We ran DFT-PBEsol on a neutral Fe vacancy (site 3 of 6) in MnFe14Co (space group Cmmm) (32-atom cell) and found that its average nearest-neighbor outward relaxation at the defect site is -0.051 Å and its largest host-atom relaxation distance is 0.071 Å.
We ran DFT-r2SCAN on a Sb(Ge)× center in Zr₅Ge₂Sb (space group No. 69) (periodic cell with 32 atoms) and found that its average nearest-neighbor outward relaxation at the defect site is 0.069 Å and its largest host-atom relaxation distance is 0.119 Å.
We ran DFT-r2SCAN on a V(Ga)× center in Ca₅GaGe₂ (space group No. 140) (periodic cell with 32 atoms) and found that its average nearest-neighbor outward relaxation at the defect site is 0.127 Å and its largest host-atom relaxation distance is 0.143 Å.
We ran r2SCAN+D3(BJ) on a neutral In-on-Ga antisite in InGaS2 (space group P63mc) (32-atom cell) and found that its average nearest-neighbor outward relaxation at the defect site is 0.138 Å and its largest host-atom relaxation distance is 0.202 Å.
When a Ta(Mo)× center (next to 1 S and 5 Se) in TaMo₂S₃Se₃ (space group No. 8) (periodic cell with 27 atoms) is calculated with r2SCAN+D3(BJ), the average nearest-neighbor outward relaxation at the defect site is 0.032 Å and the largest host-atom relaxation distance is 0.042 Å.
We ran DFT-r2SCAN on a V(Se)× center in FeSeO₃F (space group No. 14) (periodic cell with 48 atoms) (remark: not the ground state; doubtful: the result may have an error that comes from the set-up or the analysis) and found that its average nearest-neighbor outward relaxation at the defect site is -0.236 Å.
We ran DFT-r2SCAN on a Ca(Mg)× center in CaMgPO₄F (space group No. 15) (periodic cell with 32 atoms) and found that its average nearest-neighbor outward relaxation at the defect site is 0.167 Å and its largest host-atom relaxation distance is 0.249 Å.
We ran DFT-r2SCAN on an Au(Pd)× center (site 3 of 3) in Pd₅Au (space group No. 12) (periodic cell with 36 atoms) and found that its average nearest-neighbor outward relaxation at the defect site is 0.015 Å and its largest host-atom relaxation distance is 0.020 Å.
When a V(Al)× center in Ga₆Al₂As₇Sb (space group No. 25) (periodic cell with 32 atoms) is calculated with DFT-r2SCAN, the average nearest-neighbor outward relaxation at the defect site is -0.104 Å and the largest host-atom relaxation distance is 0.178 Å.
We ran DFT-r2SCAN on a Cu(Pt)× center (site 4 of 5) in Pt₅Cu₆ (space group No. 1) (periodic cell with 33 atoms) and found that its average nearest-neighbor outward relaxation at the defect site is -0.034 Å and its largest host-atom relaxation distance is 0.073 Å.
We ran DFT-r2SCAN on a V(Rh)× center (7-fold site) in La₃Rh₇Au₂ (space group No. 12) (periodic cell with 36 atoms) and found that its average nearest-neighbor outward relaxation at the defect site is -0.007 Å and its largest host-atom relaxation distance is 0.192 Å.
We ran DFT-PBEsol on a Fe(Mo)× center in MoFe₄ (space group No. 87) (periodic cell with 25 atoms) and found that its average nearest-neighbor outward relaxation at the defect site is -0.028 Å and its largest host-atom relaxation distance is 0.040 Å.
We ran DFT-r2SCAN on a V(Ni)× center (8-fold site) in Sc₂Ni₃Sn₂ (space group No. 160) (periodic cell with 28 atoms) (remark: doubtful: a label or description may not fit the structure that was computed) and found that its average nearest-neighbor outward relaxation at the defect site is -0.034 Å.
We ran DFT-r2SCAN on a V(Zn)× center (next to 2 Se and 2 Te) in HgZnSeTe (space group No. 1) (periodic cell with 32 atoms) and found that its average nearest-neighbor outward relaxation at the defect site is -0.144 Å and its largest host-atom relaxation distance is 0.214 Å.
When a neutral H vacancy in CaZnAsH (space group R-3m) (56-atom cell) is calculated with DFT-r2SCAN, the average nearest-neighbor outward relaxation at the defect site is -0.085 Å and the largest host-atom relaxation distance is 0.085 Å.
When a Se(Pd)× center (12-fold site) in Pd₅SnSe (space group No. 123) (periodic cell with 28 atoms) is calculated with DFT-r2SCAN, the average nearest-neighbor outward relaxation at the defect site is 0.035 Å and the largest host-atom relaxation distance is 0.119 Å.
We ran DFT-r2SCAN on a V(Nb)× center in Zr₂Nb (space group No. 129) (periodic cell with 24 atoms) and found that its average nearest-neighbor outward relaxation at the defect site is -0.027 Å and its largest host-atom relaxation distance is 0.103 Å.
We ran DFT-r2SCAN on a neutral Cd vacancy (next to 4 Se) in MgCd3S2Se2 (space group R3m) (32-atom cell) and found that its average nearest-neighbor outward relaxation at the defect site is -0.190 Å and its largest host-atom relaxation distance is 0.262 Å.
When a Co(Hf)× center in HfFeCo₄ (space group No. 216) (periodic cell with 24 atoms) is calculated with DFT-r2SCAN, the average nearest-neighbor outward relaxation at the defect site is -0.086 Å and the largest host-atom relaxation distance is 0.233 Å.
When a Co(Ti)× center in TiCoAl₂ (space group No. 123) (periodic cell with 32 atoms) is calculated with DFT-r2SCAN, the average nearest-neighbor outward relaxation at the defect site is -0.022 Å and the largest host-atom relaxation distance is 0.051 Å.
We ran DFT-r2SCAN on a V(O)× center (6-fold site) in tetragonal perovskite SrNbO₃ (space group No. 140) (periodic cell with 40 atoms) and found that its average nearest-neighbor outward relaxation at the defect site is -0.068 Å and its largest host-atom relaxation distance is 0.068 Å.
When a neutral Ti-on-Mg antisite in MgTiCu4 (space group P4/mmm) (24-atom cell) is calculated with DFT-r2SCAN, the average nearest-neighbor outward relaxation at the defect site is -0.031 Å and the largest host-atom relaxation distance is 0.052 Å.
We ran DFT-HSE06 on a neutral Mo-on-V antisite in VMoF6 (space group R-3) (32-atom cell) and found that its average nearest-neighbor outward relaxation at the defect site is 0.101 Å and its largest host-atom relaxation distance is 0.162 Å.
We ran DFT-r2SCAN on a Hf(Ti)× center (site 1 of 4) in HfTi₉Ge₆ (space group No. 149) (periodic cell with 32 atoms) and found that its average nearest-neighbor outward relaxation at the defect site is 0.015 Å and its largest host-atom relaxation distance is 0.071 Å.